First-principles data

DFT-PBEsol gives HfNiGe$_2$ [P4/nmm] a lattice constant a of 3.782 Å, a lattice constant c of 8.660 Å, a density of 10.25 g/cm³, a mean distance to the nearest neighbour of 2.550 Å and a shortest distance between two atoms of 2.374 Å.
DFT-PBEsol predicts that a neutral S vacancy in BaVS2O8 [R-3] (36-atom cell, from the pure elements) has a defect formation energy of -0.70 eV.